Calculated properties

* Ir3Zn8 (space group C2/m): r2SCAN unscreened Drude plasma energy 4.47 eV, minimum unscreened plasma energy over polarizations 3.95 eV, energy of the lowest plasmon mode 15.39 eV, total solar absorptance of an opaque surface 47 %, visible light transmittance of a 10 nm film 28 %, hyperbolic bandwidth 0.00 eV
* Sr4Th3ZrN8 (space group R-3m): r2SCAN shortest Zr–N bond length 2.36 Å, shortest Th–N bond length 2.46 Å, shortest Sr–N bond length 2.71 Å
* Zr2V3W (space group R-3m, rhombohedral): r2SCAN unscreened Drude plasma energy 3.65 eV, minimum unscreened plasma energy over polarizations 3.54 eV, energy of the lowest plasmon mode 10.18 eV, total solar absorptance of an opaque surface 37 %, visible light transmittance of a 10 nm film 13 %, hyperbolic bandwidth 0.00 eV
* V2Ni3Si (space group R-3m, rhombohedral): r2SCAN highest spin moment in any atom-centred sphere 1.59 μB